Computed values

orthorhombic AuKRbSb in Ama2, neutral interstitial H (H_i), 32-atom cell by r²SCAN+D3(BJ) → total spin moment per cell 1 Bohr magnetons, largest atomic spin magnetic moment 0.151 Bohr magnetons